First-principles data

| crystal | symmetry | case | functional | remark | energy of cleavage [J m-2] |
|---|---|---|---|---|---|
| Zr₂Sn₃S₃Se₇ | Cm | two-dimensional (2D) nanosheet, 1 layer | r2SCAN+D3(BJ) | - | 0.29 |
| Sc₂BiSbTe₆ | Pm | two-dimensional (2D) nanosheet, 1 layer | r2SCAN+D3(BJ) | - | 0.40 |
| Pb3CdSSe3 | Imm2 | sheet, 2 layers | rVV10 | - | 0.52 |
| WMo₂Se₆ | Cm | two-dimensional (2D) nanosheet, 2 layers | r2SCAN+D3(BJ) | - | 0.46 |
| MgSn₂O₃ | Pmmn | two-dimensional (2D) nanosheet, 1 layer | HSE06+D3 | - | 0.26 |
| TiMn₂S₆ | C2/m | two-dimensional (2D) nanosheet, 1 layer | r2SCAN+rVV10 | - | 0.30 |
| ZrSnS₂Se₂ | C2/m | two-dimensional (2D) nanosheet, 2 layers | HSE06+D3 | - | 0.22 |
| ordered Hf₀.₂₅Zr₀.₇₅S₂ | R-3m | two-dimensional (2D) nanosheet, 3 layers | r2SCAN+D3(BJ) | - | 0.34 |
| ordered Hf₀.₆Ti₀.₄Se₂ | C2/m | two-dimensional (2D) nanosheet, 2 layers | rVV10 | - | 0.42 |
| ZrTeS4 | C2/m | sheet, 5 layers | HSE06+D3 | - | 0.23 |
| HfTeHI | R3m | two-dimensional (2D) nanosheet, 2 layers | DFT (LDA) | - | 0.31 |
| MnPdO₄ | C2/m | two-dimensional (2D) nanosheet, 2 layers | rVV10 | not the ground state | 0.46 |
| HfSn₄SSe₉ | Cm | two-dimensional (2D) nanosheet, 1 layer | rVV10 | - | 0.38 |
| WMoS₃Se | Pmn2₁ | two-dimensional (2D) nanosheet, 1 layer | r2SCAN+D3(BJ) | - | 0.46 |
| TaTe2 | P-6m2 | sheet, 4 layers | r2SCAN+D3(BJ) | doubtful | 0.45 |
| TiSn4S5Se5 | Cm | sheet, 1 layer | rVV10 | - | 0.36 |